Task: estimate the r2SCAN+D4 result for substitutional Se on the I site (site 2 of 2) in rhombohedral SrI2 (space group R-3m) (substituted fraction x = 1/16).
Answer: total spin magnetic moment of the cell 1 μ_B and largest local magnetic moment (spin contribution) 0.491 μ_B

Q: What does r2SCAN give for Sb substituting for S (next to 6 Mg) in MgPbSSe (space group P-6m2) (1 in 8) (remark: doubtful: the moment doesn't fit the electron count, so bands are partly filled on this k-mesh)?
A: The total spin magnetic moment of the cell is 0.889 μ_B and the largest local magnetic moment (spin contribution) is 0.324 μ_B.

Q: What does r2SCAN+D3(BJ) give for Sb substituting for Zn in Ba2ZnBi2 (space group C2/c) (1 in 6)?
A: The total spin magnetic moment of the cell is 1 μ_B and the largest local magnetic moment (spin contribution) is 0.220 μ_B.

Task: estimate the r2SCAN+D3(BJ)-ATM result for substitutional S on the N site in orthorhombic MoNa5NO4 (space group Cmcm) (substituted fraction x = 1/4).
Answer: total spin magnetic moment of the cell 1 μ_B

Q: What does TASK give for a neutral Ti antisite on the Pb site (site 1 of 3) in trigonal TiHf2Pb3O9 (space group P3m1) (calculated in a cell of 30 atoms)?
A: The total spin magnetic moment of the cell is 2 μ_B and the largest local magnetic moment (spin contribution) is 1.536 μ_B.

Q: What does HSE06 give for Sb substituting for Cd (next to 4 Te) in Cd4STe3 (space group Pmm2) (1 in 16) (remark: doubtful)?
A: The total spin magnetic moment of the cell is 1 μ_B.

Q: What does r2SCAN+rVV10 give for Ni substituting for Cr in Mg2InCr3S8 (space group R-3m) (1 in 6) (remark: not the ground state)?
A: The total spin magnetic moment of the cell is 16 μ_B and the largest local magnetic moment (spin contribution) is 2.913 μ_B.

Task: estimate the r2SCAN result for Sn substituting for P (site 8 of 8) in MnP4 (space group Cc) (1 in 32) (remark: doubtful).
Answer: total spin magnetic moment of the cell 1 μ_B and largest local magnetic moment (spin contribution) 1.506 μ_B